Calculated properties

Crystal & Space group & Case & Theory & Remark & Result \\
\hline
clean β-Si3N4(0001) surface & - & band of the rock of CH3 bonded to two Si (mixed with the umbrella of CH3 bonded to two Si; one mode per cell) at the reacting site after the step SiMe3(NMe2) → SiMe3* + NMe2*, 1.5 nm² cell & rev-vdW-DF2 & such values missed their lab check in r2SCAN+rVV10; the product may have lower forms & harmonic wavenumber 1119 cm-1 \\
hydroxylated α-cristobalite SiO2(101) (single silanols, 4.9 OH/nm²) & - & gain peak (mostly the antisymmetric deformation of CH3 bonded to C; the higher in wavenumber of 2 such) in the infrared difference spectrum (after less before, reacting groups only, field normal to the surface, 20 cm-1 line width) of the step O-H* + Hf(MeCp)2Me(OMe) → O-Hf(MeCp)2Me* + MeOH, 1.6 nm² cell & r²SCAN+rVV10 & such values missed their lab check in r2SCAN+rVV10; the product may have lower forms & harmonic wavenumber 1493 cm-1 \\
Ru(0001) (clean) & - & band of the torsion of CH3 bonded to three Ru (one mode per cell) at the reacting site after the step OMe* → O* + CH3* (earlier: OMe is adsorbed alone), 1.0 nm² cell & rev-vdW-DF2 & such values missed their lab check in r2SCAN+rVV10; the product may have lower forms & harmonic wavenumber 469 cm-1 \\
cubic yttrium(III) oxide & - & substitutional Si impurity at the Y site neighboring a substitutional F impurity at the O site, charge -1, C1 symmetry, local vibrational mode: the highest of 2, mainly a stretch of O-Si & RPBE at r²SCAN's lattice & its lab check passed, but had no case like this & harmonic wavenumber 725 cm-1 \\
Ir(111) (clean) & - & band of the umbrella of CH3 bonded to C (2 modes per cell) at the reacting site after the step ZnEt* → Zn* + Et* (earlier: ZnEt2 dissociates at its bond to Et), 1.0 nm² cell & rev-vdW-DF2 & such values missed their lab check in r2SCAN+rVV10; the product may have lower forms & harmonic wavenumber (intensity-weighted mean) 1335 cm-1 \\
4H-carborundum & No. 186 & substitutional P impurity at the Si site neighboring a substitutional Mg impurity at the Si site, 4H polytype, charge -1, C1 symmetry, local vibrational mode: the highest of 2, mostly of atoms other than the defect's P & PBEsol at r²SCAN's lattice & may lie within the host's longitudinal optical band & harmonic wavenumber 957 cm-1 \\
OH-terminated α-Al2O3(0001) with 15.3 bridging OH nm⁻² & - & band of the Hf-O stretch of OH bonded to Hf (one mode per cell) at the reacting site after the step O-H* + O-Hf(OH)3* → (O)2Hf(OH)2* + H2O (earlier: HfCl4 binds at O-H and loses Cl as HCl, then H2O replaces the grafted group's Cl with OH, releasing HCl (three times)), 1.4 nm² cell & rev-vdW-DF2 & such values missed their lab check in r2SCAN+rVV10; the product may have lower forms & harmonic wavenumber 605 cm-1 \\
Mo(110) (clean) & - & band of the antisymmetric Si-C stretch of CH3 bonded to Mo and Si (one mode per cell) at the reacting site after the step SiMe3(NMe2) → SiMe3* + NMe2*, 1.1 nm² cell & DFT-PBEsol & such values missed their lab check in r2SCAN+rVV10; the product may have lower forms & harmonic wavenumber 630 cm-1 \\